formula  system  theory  remark  result
BCl₃ on Ge(111) terminated by one Cl atom per surface Ge atom  undissociated, 0.80 molecules/nm²  HSE06-D3//r²SCAN+rVV10  not checked against measurements  adsorption energy, defined as E(adsorbate/surface) − E(surface) − E(free adsorbate) -0.31 eV
SiH₂I₂ on NbSi₂(101̄2) with Si termination and an F precoverage of 16.3 per nm²  in-plane cell area 1.53 nm²  RPBE//rev-vdW-DF2  the same calculation in rev-vdW-DF2 missed its lab check on clean surfaces; the surface itself rearranges; it may split as it lands; the layer has a lower arrangement that the search missed; may include a further rebuilding of the surface  energy of adsorption (negative = exothermic) 0.17 eV
SiMe4 adsorbed on bare Pd(111)  undissociated, 0.95 molecules/nm²  vdW-DF2  the same calculation in r2SCAN+rVV10 missed its lab check  adsorption energy, defined as E(adsorbate/surface) − E(surface) − E(free adsorbate) -0.49 eV
MoO2Cl2 adsorbed on Si-terminated Mo3Si(110) precovered with 5.9 I per nm²  1.35 nm² cell  RPBE//rev-vdW-DF2  the same calculation in rev-vdW-DF2 missed its lab check on clean surfaces  energy of adsorption (negative = exothermic) 1.50 eV
Si₃H₈ adsorbed on Si-terminated tetragonal MoSi₂(112) precovered with 4.0 PF₃ per nm²  in-plane cell area 1.24 nm²  optB88-vdW//rev-vdW-DF2  the same calculation in rev-vdW-DF2 missed its lab check on clean surfaces; the surface itself rearranges; the layer rearranges into a lower form than its reference; an adsorbed state may be short-lived; the layer has a lower arrangement that the search missed; the search may have missed a lower arrangement of the layer  energy of adsorption (negative = exothermic) -0.69 eV; E_ads − E_ads(clean surface), positive if weaker -0.05 eV
trisilylamine adsorbed on fluorinated bixbyite Y2O3(111), with 3.1 bridging F per nm²  undissociated, 0.52 molecules/nm²  r²SCAN+rVV10  not checked against measurements  adsorption energy, defined as E(adsorbate/surface) − E(surface) − E(free adsorbate) -1.54 eV
O₃ on an initially clean (100) surface of NiO  undissociated, 0.73 molecules/nm²  HSE06-D3//r²SCAN+rVV10  not checked against measurements; the gap nearly closes, so it's sensitive to the cell and method; no Hubbard U  adsorption energy, defined as E(adsorbate/surface) − E(surface) − E(free adsorbate) -0.98 eV
Hf(NEtMe)4 adsorbed on bare TiN(111), ending in Ti  coverage 0.68 per nm², intact  rev-vdW-DF2  the same calculation in r2SCAN+rVV10 missed its lab check; may include a change of the slab's magnetic state; at best metastable, as a reacted form is lower in r2SCAN+rVV10  adsorption energy, defined as E(adsorbate/surface) − E(surface) − E(free adsorbate) -2.97 eV
Zr(NEtMe)4 adsorbed on hydroxylated wurtzite ZnO(0001), with 5.6 bridging OH per nm²  undissociated, 0.69 molecules/nm²  rev-vdW-DF2//r²SCAN+rVV10  not checked against measurements; partly dissociated, with a bond stretched by over 18%; the slab has an unscreened polarization field; a bond of the surface opens  adsorption energy, defined as E(adsorbate/surface) − E(surface) − E(free adsorbate) -2.24 eV
atomic Cl adsorbed on Ru/Si-terminated CsCl-type RuSi(110) precovered with 3.1 PF3 per nm²  in-plane cell area 0.97 nm²  optB88-vdW//rev-vdW-DF2  the same calculation in rev-vdW-DF2 missed its lab check on clean surfaces  energy of adsorption (negative = exothermic) -2.95 eV; E_ads − E_ads(clean surface), positive if weaker 0.04 eV
SiH4 adsorbed on Si-terminated CoSi2(111) precovered with 2.7 Me-amd per nm²  1.49 nm² cell, Me-amd: N,N'-dimethylacetamidinate  r²SCAN+rVV10//rev-vdW-DF2  the same calculation in rev-vdW-DF2 missed its lab check on clean surfaces; the layer rearranges into a lower form than its reference; the layer has a lower arrangement that the search missed  energy of adsorption (negative = exothermic) -0.43 eV
SiH2Cl2 adsorbed on Si-terminated PtSi(011) (axes b < a < c) precovered with 3.8 CH3 per nm²  in-plane cell area 1.58 nm²  rev-vdW-DF2  this method missed its lab check on clean surfaces  energy of adsorption (negative = exothermic) -0.42 eV; E_ads − E_ads(clean surface), positive if weaker -0.07 eV
chd adsorbed on Rh(111) precovered with 2.5 Me-amd per nm²  1.57 nm² cell, Me-amd: N,N'-dimethylacetamidinate, chd: 1,3-cyclohexadiene  rev-vdW-DF2  this method missed its lab check on clean surfaces  energy of adsorption (negative = exothermic) -1.72 eV
NH₃ on CO/Ir(111) at a precoverage of 7.8 CO/nm²  in-plane cell area 1.03 nm²  optB88-vdW//rev-vdW-DF2  the same calculation in rev-vdW-DF2 missed its lab check on clean surfaces  energy of adsorption (negative = exothermic) -0.90 eV; E_ads − E_ads(clean surface), positive if weaker 0.37 eV
CuCl adsorbed on Al/Cu-terminated η2-CuAl(001) (axes b < c < a)  -  RPBE//rev-vdW-DF2  the same calculation in rev-vdW-DF2 missed its lab check  energy of adsorption (negative = exothermic) -2.84 eV; E_f [reference phases: Cu(s), HCl(g), H₂(g)] -1.21 eV
SiH₃CH₃ on Ni/Si-terminated NiSi(111) with 1.7 preadsorbed CH₂CHCH₂ per nm²  in-plane cell area 1.16 nm²  rev-vdW-DF2  this method missed its lab check on clean surfaces  energy of adsorption (negative = exothermic) -0.35 eV; E_ads − E_ads(clean surface), positive if weaker 0.02 eV
Al(N(CH3)2)3 adsorbed on Al-terminated RuAl(100) precovered with 11.2 F per nm²  in-plane cell area 1.61 nm²  optB88-vdW//rev-vdW-DF2  the same calculation in rev-vdW-DF2 missed its lab check on clean surfaces; the layer rearranges into a higher form than its reference, and a lower one may exist; the search may have missed a lower arrangement of the layer  energy of adsorption (negative = exothermic) -3.46 eV
O₃ adsorbed at Ru(0001) with 3.1 nm⁻² of pre-adsorbed Me-amd  1.59 nm² cell, Me-amd: N,N'-dimethylacetamidinate  RPBE//rev-vdW-DF2  the same calculation in rev-vdW-DF2 missed its lab check on clean surfaces; includes a transfer of charge that depends on the cell, and is probably overstated; an adsorbed state may be short-lived; only a state on top of the layer, and a chemisorbed one may have been missed; it may split as it lands  energy of adsorption (negative = exothermic) -1.22 eV
ZnEt2 adsorbed on AlN(0001), with three F for every four top Al atoms  undissociated, 1.00 molecules/nm²  r²SCAN+rVV10  not checked against measurements; the slab has an unscreened polarization field; at best metastable, as a reacted form is lower in r2SCAN+rVV10; a bond of the surface opens  adsorption energy, defined as E(adsorbate/surface) − E(surface) − E(free adsorbate) -2.56 eV
atomic I on Ni₂Si(100) (δ phase, axes b < a < c, Ni-terminated) precovered with 13.4 Si per square nanometre  in-plane cell area 1.05 nm²  rev-vdW-DF2  this method missed its lab check on clean surfaces; the surface itself rearranges  energy of adsorption (negative = exothermic) -2.82 eV; E_ads − E_ads(clean surface), positive if weaker 0.30 eV
SiMe3(NHSiMe3) adsorbed on fluorinated bixbyite In2O3(111), with 3.4 bridging F per nm²  undissociated, 0.56 molecules/nm²  ωB97M-V//r²SCAN+rVV10  not checked against measurements  adsorption energy, defined as E(adsorbate/surface) − E(surface) − E(free adsorbate) -1.20 eV
HNMe2 adsorbed on GaN(0001), with three Cl for every four top Ga atoms  coverage 0.95 per nm², intact  HSE06-D3//r²SCAN+rVV10  not checked against measurements; the slab has an unscreened polarization field  adsorption energy, defined as E(adsorbate/surface) − E(surface) − E(free adsorbate) -0.34 eV
SiF₄ on Si(110) terminated by one H atom per surface Si atom  undissociated, 0.80 molecules/nm²  HSE06-D3//r²SCAN+rVV10  not checked against measurements  adsorption energy, defined as E(adsorbate/surface) − E(surface) − E(free adsorbate) -0.21 eV
InMe3 adsorbed on hydroxylated monoclinic ZrO2(001), with 7.5 bridging OH per nm²  undissociated, 0.93 molecules/nm²  rev-vdW-DF2//r²SCAN+rVV10  not checked against measurements  adsorption energy, defined as E(adsorbate/surface) − E(surface) − E(free adsorbate) -0.88 eV
SiI₃N(CH₃)₂ on Si/Ti-terminated Ti₅Si₃(0001)  -  optB88-vdW//rev-vdW-DF2  the same calculation in rev-vdW-DF2 missed its lab check; the program warned about an electronic state  energy of adsorption (negative = exothermic) -2.04 eV; formation energy, gas references CH₄, NH₃, SiH₄, HI and H₂ -2.80 eV
ZrCl₄ on fluorinated hexagonal-phase La₂O₃(0001) with F at a surface density of 15.0 nm⁻²  undissociated, 0.83 molecules/nm²  r²SCAN+rVV10  not checked against measurements; one of several forms of this termination; the surface is metastable, as it has a lower form; a bond of the surface opens  adsorption energy, defined as E(adsorbate/surface) − E(surface) − E(free adsorbate) -1.82 eV
Zr(NMe2)4 adsorbed on hydroxylated β-Ga2O3(010), with 5.8 terminal OH and 5.8 bridging OH per nm²  undissociated, 0.73 molecules/nm²  r²SCAN+rVV10  not checked against measurements; at best metastable, as a reacted form is lower in r2SCAN+rVV10  adsorption energy, defined as E(adsorbate/surface) − E(surface) − E(free adsorbate) -1.92 eV
MoO2I2 adsorbed on Mo(110) precovered with 3.6 C2H5 per nm²  1.12 nm² cell  RPBE//rev-vdW-DF2  the same calculation in rev-vdW-DF2 missed its lab check on clean surfaces  energy of adsorption (negative = exothermic) -2.54 eV
Al(CH3CH(CH2)CH3)2(iPr-amd) adsorbed on Al-terminated Ni2Al3(10-11)  iPr-amd: N,N'-diisopropylacetamidinate  r²SCAN+rVV10//rev-vdW-DF2  the same calculation in rev-vdW-DF2 missed its lab check; some starts fell apart, so it may be short-lived  energy of adsorption (negative = exothermic) -1.75 eV; E_f (vs. Al(s), CH₄(g), NH₃(g), H₂(g)) 10.26 eV
WF₆ on α-Al₂O₃(0001) after chlorination, with terminal Cl at 5.1/nm² and bridging OH at 5.1/nm²  undissociated, 0.73 molecules/nm²  r²SCAN+rVV10  not checked against measurements; at best metastable, as a reacted form is lower in r2SCAN+rVV10  adsorption energy, defined as E(adsorbate/surface) − E(surface) − E(free adsorbate) -0.26 eV
TiF4 adsorbed on Si-terminated C54-TiSi2(111) precovered with 17.6 H per nm²  1.36 nm² cell  optB88-vdW//rev-vdW-DF2  the same calculation in rev-vdW-DF2 missed its lab check on clean surfaces; the surface itself rearranges; the layer has a lower arrangement that the search missed; the search may have missed a lower arrangement of the layer; may include a further rebuilding of the surface  energy of adsorption (negative = exothermic) -0.35 eV; E_ads − E_ads(clean surface), positive if weaker -0.04 eV
SiH2Cl2 adsorbed on a free monolayer of MoSe2  coverage 0.66 per nm², intact  rev-vdW-DF2//r²SCAN+rVV10  not checked against measurements  adsorption energy, defined as E(adsorbate/surface) − E(surface) − E(free adsorbate) -0.31 eV